When Ag5Al4 (I4/mmm) is calculated with r2SCAN, the energy width ΔE of the hyperbolic window is 0.00 eV and the average interband contribution to Im(ε) in the 800–2500 nm range is 59.

When rhombohedral CaHfZn<sub>17</sub> (R3m, no. 160) is calculated with r2SCAN, the bare Drude plasma energy is 3.94 eV, the lowest plasmon energy is 12.45 eV, the −ε′/ε″ (633 nm) is 0.10, the absorptance averaged over the solar spectrum in the opaque limit is 34 %, the VLT (10 nm film) is 14 % and the energy width ΔE of the hyperbolic window is 0.00 eV.

We ran r2SCAN on monoclinic RuIrS<sub>4</sub> (P2<sub>1</sub>/c, no. 14) and found that its DOS(E<sub>F</sub>) is 0.41 per eV per atom.

When monoclinic Ta<sub>2</sub>WSeS<sub>5</sub> (Cm, no. 8) is calculated with r²SCAN+rVV10, the volume-specific absorption cross-section σ<sub>abs</sub>/V of a small sphere in H₂O (400–700 nm) is 2.8 μm²/μm³ and the volume-specific absorption cross-section σ<sub>abs</sub>/V of a small sphere in H₂O (700–1350 nm) is 8.6 μm²/μm³.

We ran r2SCAN on tetragonal ScFeGa<sub>5</sub> (P4/mmm, no. 123) and found that its DOS(E<sub>F</sub>) is 0.26 per eV per atom.

We ran r2SCAN on rhombohedral MnTiS<sub>3</sub> (R-3, no. 148) and found that its formation energy is -1.31 eV per atom.

When orthorhombic Ca<sub>6</sub>Ag<sub>5</sub>Ge (Cmmm, no. 65) is calculated with r2SCAN, the minimum Ca–Ge interatomic distance is 3.12 Å and the minimum Ca–Ag interatomic distance is 3.15 Å.

When tetragonal La<sub>2</sub>NiPt<sub>3</sub>Ge<sub>4</sub> (P-4m2, no. 115) is calculated with r2SCAN, the R(450 nm) is 44 %, the R(550 nm) is 43 %, the R(633 nm) is 50 % and the R(650 nm) is 52 %.